First-principles data

Calculations on GeAs2S4 in R-3m with DFT-LDA (remark: without LO-TO splitting) yield a highest optical phonon frequency at Γ of 328 1/cm.
With GGA-PBEsol, we obtain for RuLiCl6 in R-3 (remark: not the ground state; without LO-TO splitting) a highest optical phonon frequency at Γ of 349 1/cm.
With HSE, we obtain for NiPd2Ta in P4/mmm ((001) biaxial strain, ε = -2.4%) a lowest optical phonon frequency at Γ (imaginary shown as negative) of 105.3 1/cm.
Calculations on Ni2AuGa in P4/mmm with HSE12s (remark: without LO-TO splitting) yield a highest optical phonon frequency at Γ of 239 1/cm.